DFT results

gaseous AlMe2(NMe3)⁺ (singlet, cation of: dimethyl(trimethylamine)aluminium) was studied in ωB97X-D3(BJ), where its Al-C distance (center to ligand) equals 1.922 Å, its Al-N distance equals 1.971 Å, its C-Al-C angle equals 137 degrees and its C-Al-N angle equals 112 degrees. the gas-phase reaction Al(CH3CH(CH3)O)(CH3)2 + SiH3NHSiH3 → Al(CH3CH(CH3)O)(N(SiH3)2)(CH3) + CH4 (second reactant: a molecular model of an imide bridge; surface modeled: silicon nitride) was studied in ωB97X-D3(BJ), where its Al-C distance (reacting bond in the first reactant) equals 1.95 Å, its Al-C Mayer bond order (reacting bond in the first reactant) equals 1.08, its Hirshfeld charge on the Al in the first reactant equals 0.61 e, its H-N distance (reacting bond in the second reactant) equals 1.01 Å and its H-N Mayer bond order (reacting bond in the second reactant) equals 0.91. Within ωB97X-D3(BJ), the reactant complex of the gas-phase insertion Al(CH3CH(CH3)O)(CH3)2 + SiH2 → Al(CH3CH(CH3)O)(SiH2CH3)(CH3) (multiplicity: singlet) is found to have a Al-C distance (bond that the reaction breaks) of 1.97 Å, a Al-C Mayer bond order (bond that the reaction breaks) of 1.08, a Al-Si distance (bond that the reaction forms) of 2.59 Å, a Al-Si Mayer bond order (bond that the reaction forms) of 0.43, a Si-C distance (bond that the reaction forms) of 3.63 Å and a Si-C Mayer bond order (bond that the reaction forms) of 0.00. the gas-phase ligand exchange Pt(MeCp)(CH3)3 + AlH3 → PtH(CH3)3 + AlH2(MeCp) was studied in ωB97X-D3(BJ), where its Al-C distance (new bond in the second product) equals 2.22 Å, its Al-C Mayer bond order (new bond in the second product) equals 1.86 and its Hirshfeld charge on the Al in the second product equals 0.39 e. Within ωB97X-D3(BJ), the transition state of the gas-phase ligand exchange Ni(CH2CHCH2)Cp + AlH3 → NiHCp + AlH2(CH2CHCH2) (step 1 of the 2-step path with 2S+1 = 1) (remark: spin-contaminated) is found to have a Al-C distance (bond that the reaction forms) of 2.33 Å and a Al-C Mayer bond order (bond that the reaction forms) of 0.38. an intermediate of the gas-phase ligand exchange InCp + AlCl3 → InCl + AlCpCl2 (singlet spin state, old bonds retained alongside the new) was studied in ωB97X-D3(BJ), where its Al-C distance (bond that the reaction forms) equals 2.01 Å and its Al-C Mayer bond order (bond that the reaction forms) equals 1.07. Within PBE0-D3(BJ), gaseous AlEt2 is found to have a Al-C distance (centre to ligand) of 1.980 Å, an intrinsic atomic orbital charge on the central Al of 0.71 e and a Bader charge on the central Al of 1.47 e. Within PBE0-D3(BJ), gaseous Al(CH3)2Cl is found to have a Al-C distance (centre to ligand) of 1.941 Å, a Al-Cl distance (centre to ligand) of 2.114 Å, an intrinsic atomic orbital charge on the central Al of 1.14 e and a Bader charge on the central Al of 2.31 e. gaseous AlMe(OSiMe3)⁻ (singlet, anion of: methyl(trimethylsiloxo)aluminium) was studied in ωB97X-D3(BJ), where its Al-C distance (center to ligand) equals 2.056 Å, its Al-O distance equals 1.795 Å and its C-Al-O angle equals 100 degrees. an intermediate of the gas-phase ligand exchange RhCp(CO)2 + Al(CH3)3 → Rh(CH3)(CO)2 + Al(CH3)2Cp (2S+1 = 1, bonds present: old and new, off-path structure) was studied in ωB97X-D3(BJ), where its Al-C distance (bond that the reaction forms) equals 2.14 Å and its Al-C Mayer bond order (bond that the reaction forms) equals 0.78. Within ωB97X-D3(BJ), an intermediate of the gas-phase ligand exchange CoCp2 + AlCl3 → CoCpCl + AlCpCl2 (doublet, with both the old and the new bonds) is found to have a Al-C distance (bond that the reaction forms) of 2.03 Å and a Al-C Mayer bond order (bond that the reaction forms) of 0.91. Within ωB97X-D3(BJ), the reactant complex of the gas-phase ligand exchange AlH(CH3)2 + AlH3 → AlH2(CH3) + AlH2(CH3) (multiplicity: singlet) is found to have a Al-C distance (bond that the reaction forms) of 3.85 Å and a Al-C Mayer bond order (bond that the reaction forms) of 0.00. Within PBE0-D3(BJ), gaseous Al(CH3)Cl2 is found to have a Al-C distance (centre to ligand) of 1.927 Å, a Al-Cl distance (centre to ligand) of 2.09 Å, an intrinsic atomic orbital charge on the central Al of 1.09 e and a Bader charge on the central Al of 2.35 e. the product complex of the gas-phase ligand exchange Ga(C2H5)3 + AlH3 → GaH(C2H5)2 + AlH2(C2H5) (singlet) was studied in ωB97X-D3(BJ), where its Al-C distance (bond that the reaction forms) equals 1.95 Å and its Al-C Mayer bond order (bond that the reaction forms) equals 1.05. Within ωB97X-D3(BJ), gaseous AlMe(NMe2)⁺ (singlet, cation of: (dimethylamido)(methyl)aluminium) is found to have a Al-C distance (center to ligand) of 1.907 Å, a Al-N distance of 1.719 Å and a C-Al-N angle of 180 degrees. the transition state of the gas-phase ligand exchange Ir(EtCp)(chd) + AlCl3 → Ir(chd)Cl + Al(EtCp)Cl2 (singlet path, step 1 of 2; chd: 1,3-cyclohexadiene) was studied in ωB97X-D3(BJ), where its Al-C distance (bond that the reaction forms) equals 2.07 Å and its Al-C Mayer bond order (bond that the reaction forms) equals 0.72. Within ωB97X-D3(BJ), the reactant complex (RC) for the ligand-exchange reaction Al(CH3)2Cl + AlH3 → AlH(CH3)Cl + AlH2(CH3) in the gas phase (multiplicity: singlet) is found to have a Al-C distance (bond that the reaction forms) of 4.03 Å and a Al-C Mayer bond order (bond that the reaction forms) of 0.00.